Simulation summary

formula  system  method  remark  reactive adsorption energy relative to the gas-phase molecule (negative = exothermic) [eV]
atomic N adsorbed on Si(110), with one H on each top Si atom  coverage 0.80 per nm², reacted: NH (with H from the surface, on Si)  HSE06-D3//r²SCAN+rVV10  not checked against measurements; other products may be lower  -4.49
adsorption structure of HfCl4 on dehydrated a-SiO2 bearing 1.4 free OH nm⁻² and strained, surface-exposed silicon atoms  coverage 0.69 per nm², reacted: split into HfCl3 (on O) and Cl (on Si), 1 Hf-Cl bond opened  HSE06-D3//r²SCAN+rVV10  the same calculation in r2SCAN+rVV10 missed its lab check; one small patch, and a learned potential made the glass; the surface is metastable, as it has a lower form; other products may be lower  -3.22